DFT results

| Compound | Space group | Functional | Remark | Result |
|---|---|---|---|---|
| Ag2MgSiS4 | I-4 | r2SCAN | - | elastic stiffness coefficient c13 55.72 GPa; elastic stiffness coefficient c33 77.08 GPa; elastic stiffness coefficient c44 19.52 GPa; Hill-averaged Poisson ratio 0.378; vL (polycrystal) 4.750 km s⁻¹; polycrystalline transverse sound velocity 2.103 km s⁻¹ |
| RhScTe | F-43m | PBEsol | - | polycrystalline shear modulus in the Voigt-Reuss-Hill approximation 52.55 GPa; Hill-averaged Young's modulus 138.3 GPa; elastic stiffness coefficient c11 191.1 GPa; elastic stiffness coefficient c12 91.88 GPa; elastic stiffness coefficient c44 54.62 GPa |
| GaNiSc2 | P4/mmm | HSE06 | - | calculated bandgap energy 0.0 eV |
| TlAgGeF6 | P312 | DD-RSH-CAM | - | calculated minimum vertical band gap 8.191 eV |
| Ag2GeCdCl6 | R3 | HSE06 | - | calculated bandgap energy 3.6 eV |
| IrKS2 | P-3m1 | PBEsol | without LO-TO splitting | highest phonon wavenumber at q = 0 (without LO–TO splitting) 345 cm-1 |
| TiRb2Cl4Br2 | I4/mmm | r2SCAN | doubtful | conduction-band effective mass 2.42 m_0 |
| CuCo | Pm-3m | HISS | doubtful | elastic stiffness coefficient c11 127.1 GPa; elastic stiffness coefficient c12 104.0 GPa; elastic stiffness coefficient c44 -176.7 GPa |